Computed values

## omeiite (As₂Os) (Pnnm), r2SCAN-optimized structure
PBEsol+DMFT at 600 K with a fixed double counting, paramagnetic results
calculated band gap: 0.70 eV
expt.: optical gap 0.9 eV (298 K, approximate, diffuse reflectance)

## KO₁₀V₄ (Cmcm)
vdW-DF-cx results
remark: without LO-TO splitting
highest optical phonon frequency at Γ: 1051 cm-1